rev-vdW-DF2 run on MoO2(CH3)Cl adsorbed on Mo(321) finished: shortest bond from adsorbate Mo to surface Mo = 2.62 Å, shortest bond from adsorbate C to surface Mo = 2.49 Å, shortest bond from adsorbate H to surface Mo = 2.04 Å, shortest bond from adsorbate Cl to surface Mo = 2.49 Å, shortest bond from adsorbate O to surface Mo = 1.97 Å, Mo-C bond length within the adsorbate = 2.19 Å